Calculations on holes in double perovskite Ba2MgWO6 (space group Fm-3m) with HSE06 with spin–orbit coupling yield a highest power factor over relaxation time (300 K) of 37 ×10¹⁰ W/(m K² s), a highest power factor over relaxation time (600 K) of 65 ×10¹⁰ W/(m K² s) and a highest power factor over relaxation time (900 K) of 77 ×10¹⁰ W/(m K² s).
With r²SCAN with spin–orbit coupling, we obtain for electrons as charge carriers in cubic perovskite calcium titanium oxide a highest power factor over relaxation time (300 K) of 22 ×10¹⁰ W/(m K² s), a highest power factor over relaxation time (600 K) of 64 ×10¹⁰ W/(m K² s) and a highest power factor over relaxation time (900 K) of 100 ×10¹⁰ W/(m K² s).